Computed values

Within r²SCAN+rVV10, tetragonal Cr5B3(101) deposited on cubic CdS(110) (remark: this method failed a lab check: work of separation) is found to have a work of separation per unit area of 2.25 J/m^2. tetragonal Ta5Si3(110) deposited on tetragonal TeO2(110) was studied in r²SCAN+rVV10 (remark: this method failed a lab check: work of separation), where its work of separation per unit area equals 3.89 J/m^2. bct In(101) deposited on tetragonal AgInS2(101) was studied in r²SCAN+rVV10 (remark: this method failed a lab check: work of separation), where its work of separation per unit area equals 0.79 J/m^2. Within r²SCAN+rVV10, P42/mbc PdSe(110) on Cmcm InPO4(010) is found to have a work of separation per unit area of 0.56 J/m^2, a shortest interatomic distance across the interface of 2.23 angstrom and a dipole potential step across the interface of -1.61 eV. orthorhombic VB(010) deposited on bixbyite Gd2O3(110) was studied in r²SCAN+rVV10 (remark: this method failed a lab check: work of separation), where its work of separation per unit area equals 1.94 J/m^2. Within r²SCAN+rVV10, Co(0001) on SnO2-ended BaSnO3(001) (cubic perovskite structure) (remark: this method failed a lab check: a work of adhesion's change between two substrates) is found to have an interface separation energy of 1.88 J/m^2, a work of adhesion Wad (at most 2γ_metal) of 1.88 J/m^2 and a Young's contact angle of 105 degrees. Within r²SCAN+rVV10, I4/mmm VNi3(112) on I-42d SiO2(101) (remark: this method failed a lab check: work of separation) is found to have a work of separation per unit area of 1.63 J/m^2. Within r²SCAN+rVV10, I4/mcm Co2B(101) on Pm-3m NdCd(110) is found to have a work of separation per unit area of 3.15 J/m^2, a shortest interatomic distance across the interface of 2.44 angstrom and a junction contact potential of 1.12 eV. Within r²SCAN+rVV10, rhombohedral KPrS2(10-14) deposited on cubic InP(110) is found to have a work of separation per unit area of 0.60 J/m^2, a shortest interatomic distance across the interface of 2.65 angstrom and a dipole potential step across the interface of -1.33 eV. Within r²SCAN+rVV10, orthorhombic AuSn4(010) deposited on cubic FeSi(100) (remark: this method failed a lab check: work of separation) is found to have a work of separation per unit area of 2.16 J/m^2. Amm2 BaTiO3(010) on Fd-3m Gd2Ti2O7(110) was studied in r²SCAN+rVV10, where its work of separation per unit area equals 1.32 J/m^2, its shortest interatomic distance across the interface equals 1.79 angstrom and its dipole potential step across the interface equals 0.19 eV. Within r²SCAN+rVV10, tetragonal Si3Ge(112) [diamond structure (110)] deposited on α-CaF2(110) is found to have a work of separation per unit area of 0.85 J/m^2, a shortest interatomic distance across the interface of 1.79 angstrom and a dipole potential step across the interface of 3.37 eV. hexagonal WN(10-12) deposited on defect chalcopyrite ZnAl2Se4(100) was studied in r²SCAN+rVV10 (remark: this method failed a lab check: work of separation), where its work of separation per unit area equals 1.77 J/m^2. Within r²SCAN+rVV10, Pm-3m SrMg(100) on Pnma NiSi(111) is found to have a work of separation per unit area of 2.59 J/m^2, a shortest interatomic distance across the interface of 2.47 angstrom and a junction contact potential of -1.42 eV. Within r²SCAN+rVV10, trigonal ZrS2(0001) deposited on hexagonal MoTe2(0001) is found to have a work of separation per unit area of 0.37 J/m^2, a shortest interatomic distance across the interface of 3.71 angstrom and a dipole potential step across the interface of 0.79 eV. tetragonal LaOF(001) deposited on sodalite-type Ca4Al6O13(100) was studied in r²SCAN+rVV10, where its work of separation per unit area equals 1.15 J/m^2, its shortest interatomic distance across the interface equals 1.75 angstrom and its dipole potential step across the interface equals 1.70 eV. I-42d ZnSnAs2(110) on P-4m2 AlGaAs2(112) [zincblende (110)], fit 3 was studied in r²SCAN+rVV10, where its work of separation per unit interface area equals 1.69 J/m^2, its shortest interatomic distance across the interface equals 2.42 angstrom and its potential energy step across the interfacial dipole layer equals -0.04 eV. Cu(111) on Ti-ended Ti2SC(0001) (211 MAX structure) was studied in r²SCAN+rVV10, where its interface separation energy equals 4.07 J/m^2, its work of adhesion Wad (at most 2γ_metal) equals 3.71 J/m^2, its Young's contact angle equals 0 degrees and its equilibrium interface separation deq equals 2.28 angstrom. Within r²SCAN+rVV10, the O-terminated PtCoO2(0001)–Fe(110) interface is found to have an interface separation energy of 4.13 J/m^2, a work of adhesion Wad (at most 2γ_metal) of 4.13 J/m^2, a Young's contact angle of 63 degrees and an equilibrium interface separation deq of 1.76 angstrom. Within r²SCAN+rVV10, tetragonal AgAuF4(110) deposited on trigonal HfSe2(0001) is found to have a work of separation per unit area of 0.45 J/m^2, a shortest interatomic distance across the interface of 2.45 angstrom and a dipole potential step across the interface of 0.42 eV. cubic HoTl(110) deposited on tetragonal Ba2OTe(001) was studied in r²SCAN+rVV10 (remark: this method failed a lab check: work of separation), where its work of separation per unit area equals 0.65 J/m^2. the NbSi2(11−21)–Cu(001) interface was studied in r²SCAN+rVV10, where its interface separation energy equals 3.12 J/m^2, its work of adhesion Wad (at most 2γ_metal) equals 3.12 J/m^2, its Young's contact angle equals 57 degrees and its equilibrium interface separation deq equals 1.72 angstrom. the Mo-terminated SrMoO3(001)–Au(111) interface was studied in r²SCAN+rVV10, where its interface separation energy equals 1.56 J/m^2, its work of adhesion Wad (at most 2γ_metal) equals 1.56 J/m^2, its Young's contact angle equals 74 degrees and its equilibrium interface separation deq equals 2.67 angstrom. Within r²SCAN+rVV10, Fm-3m NaF(100) on P-3m1 HfS2(0001) is found to have a work of separation per unit area of 0.24 J/m^2, a shortest interatomic distance across the interface of 3.00 angstrom and a dipole potential step across the interface of -0.47 eV. hexagonal Ti(10-10) deposited on cubic PbS(100) was studied in r²SCAN+rVV10 (remark: this method failed a lab check: work of separation), where its work of separation per unit area equals 2.99 J/m^2. tetragonal Cu2CdGeSe4(001) deposited on cubic SiGe(110) was studied in r²SCAN+rVV10, where its work of separation per unit area equals 0.68 J/m^2, its shortest interatomic distance across the interface equals 2.35 angstrom and its dipole potential step across the interface equals -0.57 eV. cubic YSb(100) deposited on triclinic HfZrO4(110) [baddeleyite (110)] was studied in r²SCAN+rVV10 (remark: this method failed a lab check: work of separation), where its work of separation per unit area equals 0.93 J/m^2. cubic Mo3Ga(100) deposited on rhombohedral Al2O3(01-12) was studied in r²SCAN+rVV10 (remark: this method failed a lab check: work of separation), where its work of separation per unit area equals 1.89 J/m^2. Within r²SCAN+rVV10, the LiCl(001)–Ni(001) interface (remark: this method failed a lab check: a work of adhesion's change between two substrates) is found to have an interface separation energy of 0.55 J/m^2, a work of adhesion Wad (at most 2γ_metal) of 0.55 J/m^2 and a Young's contact angle of 144 degrees. Within r²SCAN+rVV10, the NbB(010)–Cu3Au(111) interface is found to have an interface separation energy of 3.56 J/m^2, a work of adhesion Wad (at most 2γ_metal) of 3.26 J/m^2, a Young's contact angle of 0 degrees and an equilibrium interface separation deq of 2.21 angstrom. orthorhombic YBO3(100) deposited on fluorite-type RaF2(110) was studied in r²SCAN+rVV10, where its work of separation per unit area equals 1.26 J/m^2, its shortest interatomic distance across the interface equals 2.17 angstrom and its dipole potential step across the interface equals 0.88 eV. Within r²SCAN+rVV10, SiO2(110) (I-42d) deposited on defect chalcopyrite ZnIn2Se4(100) is found to have a work of separation per unit area of 0.31 J/m^2, a shortest interatomic distance across the interface of 1.87 angstrom and a dipole potential step across the interface of -1.23 eV.